First-principles data

rev-vdW-DF2 run on adsorbed Ru(CO)5 on Ru(0001) with preadsorbed H at 7.5 atoms/nm², 1.59 nm² cell (remark: a ligand is bound by another atom than usual; it may split as it lands) finished: length of the longest Ru-O bond within the adsorbed species = 2.35 Å, length of the longest Ru-C bond within the adsorbed species = 2.02 Å